DFT results

Within binary-encounter-Bethe (BEB) theory on Hartree-Fock orbitals with an ωB97M-V threshold, gaseous Sc(OH)3 (name: trihydroxoscandium) (remark: not checked against measurements; Hartree-Fock's electronic state may differ from DFT's) is found to have an electron-impact ionization rate constant (Maxwellian EEDF, Te = 2 eV) of 1.1e-16 m³/s, an electron-impact ionization rate constant (Maxwellian EEDF, Te = 3 eV) of 1.2e-15 m³/s, an electron-impact ionization rate constant (Maxwellian EEDF, Te = 5 eV) of 8.9e-15 m³/s and an electron-impact ionization rate constant (Maxwellian EEDF, Te = 10 eV) of 5.2e-14 m³/s.
gaseous MoCp2(NH2) (name: amidobis(cyclopentadienyl)molybdenum) was studied in binary-encounter-Bethe (BEB) theory on Hartree-Fock orbitals with an ωB97M-V threshold (remark: not checked against measurements; Hartree-Fock's electronic state may differ from DFT's), where its electron-impact ionization rate constant (Maxwellian EEDF, Te = 2 eV) equals 2.5e-15 m³/s, its electron-impact ionization rate constant (Maxwellian EEDF, Te = 3 eV) equals 1.2e-14 m³/s, its electron-impact ionization rate constant (Maxwellian EEDF, Te = 5 eV) equals 5.6e-14 m³/s and its electron-impact ionization rate constant (Maxwellian EEDF, Te = 10 eV) equals 2.4e-13 m³/s.
Within binary-encounter-Bethe (BEB) theory on Hartree-Fock orbitals with an ωB97M-V threshold, gaseous BMe2Cl (name: chlorodimethylborane) (remark: not checked against measurements) is found to have an electron-impact ionization rate constant (Maxwellian EEDF, Te = 2 eV) of 1.5e-16 m³/s, an electron-impact ionization rate constant (Maxwellian EEDF, Te = 3 eV) of 1.5e-15 m³/s, an electron-impact ionization rate constant (Maxwellian EEDF, Te = 5 eV) of 1.2e-14 m³/s and an electron-impact ionization rate constant (Maxwellian EEDF, Te = 10 eV) of 6.9e-14 m³/s.
Within binary-encounter-Bethe (BEB) theory on Hartree-Fock orbitals with an ωB97M-V threshold, gaseous Mo(N2) (name: (dinitrogen)molybdenum) (remark: not checked against measurements; Hartree-Fock's electronic state may differ from DFT's) is found to have an electron-impact ionization rate constant (Maxwellian EEDF, Te = 2 eV) of 1.3e-15 m³/s, an electron-impact ionization rate constant (Maxwellian EEDF, Te = 3 eV) of 6e-15 m³/s, an electron-impact ionization rate constant (Maxwellian EEDF, Te = 5 eV) of 2.4e-14 m³/s and an electron-impact ionization rate constant (Maxwellian EEDF, Te = 10 eV) of 8.6e-14 m³/s.
gaseous B(NCO)3 (name: tris(isocyanato)borane) was studied in binary-encounter-Bethe (BEB) theory on Hartree-Fock orbitals with an ωB97M-V threshold (remark: not checked against measurements), where its electron-impact ionization rate constant (Maxwellian EEDF, Te = 2 eV) equals 1.1e-16 m³/s, its electron-impact ionization rate constant (Maxwellian EEDF, Te = 3 eV) equals 1.2e-15 m³/s, its electron-impact ionization rate constant (Maxwellian EEDF, Te = 5 eV) equals 9.8e-15 m³/s and its electron-impact ionization rate constant (Maxwellian EEDF, Te = 10 eV) equals 6.5e-14 m³/s.
gaseous Cu(OEt) (name: ethoxocopper) was studied in binary-encounter-Bethe (BEB) theory on Hartree-Fock orbitals with an ωB97M-V threshold (remark: not checked against measurements; Hartree-Fock's electronic state may differ from DFT's), where its electron-impact ionization rate constant (Maxwellian EEDF, Te = 2 eV) equals 3.3e-16 m³/s, its electron-impact ionization rate constant (Maxwellian EEDF, Te = 3 eV) equals 2.2e-15 m³/s, its electron-impact ionization rate constant (Maxwellian EEDF, Te = 5 eV) equals 1.3e-14 m³/s and its electron-impact ionization rate constant (Maxwellian EEDF, Te = 10 eV) equals 6.4e-14 m³/s.
Within binary-encounter-Bethe (BEB) theory on Hartree-Fock orbitals with an ωB97M-V threshold, gaseous Al(iBu)Cl2 (name: dichloro(isobutyl)aluminium) (remark: not checked against measurements) is found to have an electron-impact ionization rate constant (Maxwellian EEDF, Te = 2 eV) of 2.7e-16 m³/s, an electron-impact ionization rate constant (Maxwellian EEDF, Te = 3 eV) of 2.8e-15 m³/s, an electron-impact ionization rate constant (Maxwellian EEDF, Te = 5 eV) of 2.1e-14 m³/s and an electron-impact ionization rate constant (Maxwellian EEDF, Te = 10 eV) of 1.2e-13 m³/s.
Within binary-encounter-Bethe (BEB) theory on Hartree-Fock orbitals with an ωB97M-V threshold, gaseous SnMe(vinyl) (name: methyl(vinyl)tin) (remark: not checked against measurements) is found to have an electron-impact ionization rate constant (Maxwellian EEDF, Te = 2 eV) of 8.6e-16 m³/s, an electron-impact ionization rate constant (Maxwellian EEDF, Te = 3 eV) of 5e-15 m³/s, an electron-impact ionization rate constant (Maxwellian EEDF, Te = 5 eV) of 2.5e-14 m³/s and an electron-impact ionization rate constant (Maxwellian EEDF, Te = 10 eV) of 1.1e-13 m³/s.
gaseous Zr(NEtMe)4 (name: tetrakis(ethylmethylamido)zirconium (TEMAZ)) was studied in binary-encounter-Bethe (BEB) theory on Hartree-Fock orbitals with an ωB97M-V threshold (remark: not checked against measurements; Hartree-Fock's electronic state may differ from DFT's), where its electron-impact ionization rate constant (Maxwellian EEDF, Te = 2 eV) equals 1.8e-15 m³/s, its electron-impact ionization rate constant (Maxwellian EEDF, Te = 3 eV) equals 1.1e-14 m³/s, its electron-impact ionization rate constant (Maxwellian EEDF, Te = 5 eV) equals 6.3e-14 m³/s and its electron-impact ionization rate constant (Maxwellian EEDF, Te = 10 eV) equals 3.1e-13 m³/s.
Within binary-encounter-Bethe (BEB) theory on Hartree-Fock orbitals with an ωB97M-V threshold, gaseous Te(iPr)F (name: fluoro(isopropyl)tellurium) (remark: not checked against measurements) is found to have an electron-impact ionization rate constant (Maxwellian EEDF, Te = 2 eV) of 6.3e-16 m³/s, an electron-impact ionization rate constant (Maxwellian EEDF, Te = 3 eV) of 3.8e-15 m³/s, an electron-impact ionization rate constant (Maxwellian EEDF, Te = 5 eV) of 2.1e-14 m³/s and an electron-impact ionization rate constant (Maxwellian EEDF, Te = 10 eV) of 9.6e-14 m³/s.
gaseous HfO(OH)2 (name: dihydroxooxohafnium) was studied in binary-encounter-Bethe (BEB) theory on Hartree-Fock orbitals with an ωB97M-V threshold (remark: not checked against measurements; Hartree-Fock's electronic state may differ from DFT's), where its electron-impact ionization rate constant (Maxwellian EEDF, Te = 2 eV) equals 2e-16 m³/s, its electron-impact ionization rate constant (Maxwellian EEDF, Te = 3 eV) equals 1.7e-15 m³/s, its electron-impact ionization rate constant (Maxwellian EEDF, Te = 5 eV) equals 1.1e-14 m³/s and its electron-impact ionization rate constant (Maxwellian EEDF, Te = 10 eV) equals 6e-14 m³/s.
Within binary-encounter-Bethe (BEB) theory on Hartree-Fock orbitals with an ωB97M-V threshold, gaseous Zr(NH2)2(NMe2)2 (name: diamidobis(dimethylamido)zirconium) (remark: not checked against measurements; Hartree-Fock's electronic state may differ from DFT's) is found to have an electron-impact ionization rate constant (Maxwellian EEDF, Te = 2 eV) of 9e-16 m³/s, an electron-impact ionization rate constant (Maxwellian EEDF, Te = 3 eV) of 6e-15 m³/s, an electron-impact ionization rate constant (Maxwellian EEDF, Te = 5 eV) of 3.5e-14 m³/s and an electron-impact ionization rate constant (Maxwellian EEDF, Te = 10 eV) of 1.7e-13 m³/s.
gaseous Co(SiCl3)(CO) (name: carbonyl(trichlorosilyl)cobalt) was studied in binary-encounter-Bethe (BEB) theory on Hartree-Fock orbitals with an ωB97M-V threshold (remark: not checked against measurements; its ionization threshold is unsure; Hartree-Fock's electronic state may differ from DFT's), where its electron-impact ionization rate constant (Maxwellian EEDF, Te = 2 eV) equals 4.3e-16 m³/s, its electron-impact ionization rate constant (Maxwellian EEDF, Te = 3 eV) equals 3.5e-15 m³/s, its electron-impact ionization rate constant (Maxwellian EEDF, Te = 5 eV) equals 2.3e-14 m³/s and its electron-impact ionization rate constant (Maxwellian EEDF, Te = 10 eV) equals 1.2e-13 m³/s.
Within binary-encounter-Bethe (BEB) theory on Hartree-Fock orbitals with an ωB97M-V threshold, gaseous SnMeCl3 (name: trichloro(methyl)tin) (remark: not checked against measurements) is found to have an electron-impact ionization rate constant (Maxwellian EEDF, Te = 2 eV) of 2e-16 m³/s, an electron-impact ionization rate constant (Maxwellian EEDF, Te = 3 eV) of 2.2e-15 m³/s, an electron-impact ionization rate constant (Maxwellian EEDF, Te = 5 eV) of 1.7e-14 m³/s and an electron-impact ionization rate constant (Maxwellian EEDF, Te = 10 eV) of 1e-13 m³/s.
Within binary-encounter-Bethe (BEB) theory on Hartree-Fock orbitals with an ωB97M-V threshold, gaseous MoF2Cl4 (name: tetrachlorodifluoromolybdenum) (remark: not checked against measurements; Hartree-Fock's electronic state may differ from DFT's) is found to have an electron-impact ionization rate constant (Maxwellian EEDF, Te = 2 eV) of 1.5e-16 m³/s, an electron-impact ionization rate constant (Maxwellian EEDF, Te = 3 eV) of 1.8e-15 m³/s, an electron-impact ionization rate constant (Maxwellian EEDF, Te = 5 eV) of 1.5e-14 m³/s and an electron-impact ionization rate constant (Maxwellian EEDF, Te = 10 eV) of 9.5e-14 m³/s.
Within binary-encounter-Bethe (BEB) theory on Hartree-Fock orbitals with an ωB97M-V threshold, gaseous GaMe(OiPr) (name: isopropoxo(methyl)gallium) (remark: not checked against measurements) is found to have an electron-impact ionization rate constant (Maxwellian EEDF, Te = 2 eV) of 5.1e-16 m³/s, an electron-impact ionization rate constant (Maxwellian EEDF, Te = 3 eV) of 3.3e-15 m³/s, an electron-impact ionization rate constant (Maxwellian EEDF, Te = 5 eV) of 2e-14 m³/s and an electron-impact ionization rate constant (Maxwellian EEDF, Te = 10 eV) of 1e-13 m³/s.
gaseous CrH (name: chromium monohydride) was studied in binary-encounter-Bethe (BEB) theory on Hartree-Fock orbitals with an ωB97M-V threshold (remark: not checked against measurements; Hartree-Fock's electronic state may differ from DFT's), where its electron-impact ionization rate constant (Maxwellian EEDF, Te = 2 eV) equals 4.7e-16 m³/s, its electron-impact ionization rate constant (Maxwellian EEDF, Te = 3 eV) equals 2.6e-15 m³/s, its electron-impact ionization rate constant (Maxwellian EEDF, Te = 5 eV) equals 1.2e-14 m³/s and its electron-impact ionization rate constant (Maxwellian EEDF, Te = 10 eV) equals 4.4e-14 m³/s.
Within binary-encounter-Bethe (BEB) theory on Hartree-Fock orbitals with an ωB97M-V threshold, gaseous WCl4Br (name: bromotetrachlorotungsten) (remark: not checked against measurements; its ionization threshold is unsure; Hartree-Fock's electronic state may differ from DFT's) is found to have an electron-impact ionization rate constant (Maxwellian EEDF, Te = 2 eV) of 3.3e-16 m³/s, an electron-impact ionization rate constant (Maxwellian EEDF, Te = 3 eV) of 3.1e-15 m³/s, an electron-impact ionization rate constant (Maxwellian EEDF, Te = 5 eV) of 2.3e-14 m³/s and an electron-impact ionization rate constant (Maxwellian EEDF, Te = 10 eV) of 1.3e-13 m³/s.
Within binary-encounter-Bethe (BEB) theory on Hartree-Fock orbitals with an ωB97M-V threshold, gaseous TiF3 (name: titanium trifluoride) (remark: not checked against measurements; Hartree-Fock's electronic state may differ from DFT's) is found to have an electron-impact ionization rate constant (Maxwellian EEDF, Te = 2 eV) of 3.4e-17 m³/s, an electron-impact ionization rate constant (Maxwellian EEDF, Te = 3 eV) of 3.3e-16 m³/s, an electron-impact ionization rate constant (Maxwellian EEDF, Te = 5 eV) of 3e-15 m³/s and an electron-impact ionization rate constant (Maxwellian EEDF, Te = 10 eV) of 2.3e-14 m³/s.
Within binary-encounter-Bethe (BEB) theory on Hartree-Fock orbitals with an ωB97M-V threshold, gaseous WS3 (name: tungsten trisulfide) (remark: not checked against measurements; Hartree-Fock's electronic state may differ from DFT's) is found to have an electron-impact ionization rate constant (Maxwellian EEDF, Te = 2 eV) of 6.8e-16 m³/s, an electron-impact ionization rate constant (Maxwellian EEDF, Te = 3 eV) of 5e-15 m³/s, an electron-impact ionization rate constant (Maxwellian EEDF, Te = 5 eV) of 2.9e-14 m³/s and an electron-impact ionization rate constant (Maxwellian EEDF, Te = 10 eV) of 1.3e-13 m³/s.
gaseous MoOFCl (name: chlorofluorooxomolybdenum) was studied in binary-encounter-Bethe (BEB) theory on Hartree-Fock orbitals with an ωB97M-V threshold (remark: not checked against measurements; Hartree-Fock's electronic state may differ from DFT's), where its electron-impact ionization rate constant (Maxwellian EEDF, Te = 2 eV) equals 1.1e-16 m³/s, its electron-impact ionization rate constant (Maxwellian EEDF, Te = 3 eV) equals 1.1e-15 m³/s, its electron-impact ionization rate constant (Maxwellian EEDF, Te = 5 eV) equals 8.5e-15 m³/s and its electron-impact ionization rate constant (Maxwellian EEDF, Te = 10 eV) equals 5.1e-14 m³/s.
gaseous VO(NH2)3 (name: triamidooxovanadium) was studied in binary-encounter-Bethe (BEB) theory on Hartree-Fock orbitals with an ωB97M-V threshold (remark: not checked against measurements; Hartree-Fock's electronic state may differ from DFT's), where its electron-impact ionization rate constant (Maxwellian EEDF, Te = 2 eV) equals 2.9e-16 m³/s, its electron-impact ionization rate constant (Maxwellian EEDF, Te = 3 eV) equals 2.2e-15 m³/s, its electron-impact ionization rate constant (Maxwellian EEDF, Te = 5 eV) equals 1.4e-14 m³/s and its electron-impact ionization rate constant (Maxwellian EEDF, Te = 10 eV) equals 7.6e-14 m³/s.
gaseous SiHMe2Cl (name: chlorodimethylsilane) was studied in binary-encounter-Bethe (BEB) theory on Hartree-Fock orbitals with an ωB97M-V threshold (remark: not checked against measurements), where its electron-impact ionization rate constant (Maxwellian EEDF, Te = 2 eV) equals 2.1e-16 m³/s, its electron-impact ionization rate constant (Maxwellian EEDF, Te = 3 eV) equals 2.1e-15 m³/s, its electron-impact ionization rate constant (Maxwellian EEDF, Te = 5 eV) equals 1.5e-14 m³/s and its electron-impact ionization rate constant (Maxwellian EEDF, Te = 10 eV) equals 8.4e-14 m³/s.
gaseous GaMe2(AsH3) (name: (arsine)dimethylgallium) was studied in binary-encounter-Bethe (BEB) theory on Hartree-Fock orbitals with an ωB97M-V threshold (remark: not checked against measurements), where its electron-impact ionization rate constant (Maxwellian EEDF, Te = 2 eV) equals 1.3e-15 m³/s, its electron-impact ionization rate constant (Maxwellian EEDF, Te = 3 eV) equals 6.2e-15 m³/s, its electron-impact ionization rate constant (Maxwellian EEDF, Te = 5 eV) equals 2.8e-14 m³/s and its electron-impact ionization rate constant (Maxwellian EEDF, Te = 10 eV) equals 1.2e-13 m³/s.